DFT results

Na2ScSbTe4 in P2/m, Ti substituting for Sb, 1 in 4 | PBEsol | substitution energy: -1.11 eV
In2Ga2Al3Sb7 in #44, cadmium substituting for aluminum (Cd_Al) (site 1 of 2), substitution level 1/6 | HSE06 | substitution energy: 0.94 eV